Simulation summary

According to GGA-PBE, HfTi$_{2}$Ni$_{3}$Sn$_{3}$ (Imm2, orthorhombic) (-0.8% strain applied along the [001] axis) has a longest distance from Ni to its first shell of neighbours of 2.654 Å and a mean transverse strain of 0.202 %.
At the GGA-PBEsol level, orthorhombic NiGe shows a longest distance from Ni to its first shell of neighbours of 2.775 Å.
At the GGA-PBE level, orthorhombic TiNiSi shows a longest distance from Ni to its first shell of neighbours of 2.900 Å.
According to GGA-PBEsol, Pt2Mo-type MoNi$_{2}$ ((001) plane strained biaxially by +2%) has a longest distance from Ni to its first shell of neighbours of 2.642 Å and a strain normal to the (001) plane of -1.345 %.